Computed values

crystal  symmetry  system  theory  mean width of the phonons, as a share of their frequency, at 300 K by the Boltzmann equation in HSE06 [%]
monoclinic Na2C2O4  P21/c  temperature: 300  Boltzmann equation in the hybrid HSE06  12.74